Calculated properties

Calculations on the band of the Si-O stretch of OH bonded to Si (one mode per cell) at the reacting site after the step O-H* + SiMe3Cl → O-SiMe2Cl* + CH4 on amorphous SiO2 surface with 4.1 OH groups per nm² (1.5 nm² supercell) with PBEsol (remark: such values missed their lab check in r2SCAN+rVV10; one small patch, and a learned potential made the glass; the product may have lower forms; less sure, as it couples to atoms that were held) yield a harmonic wavenumber of 903 cm-1.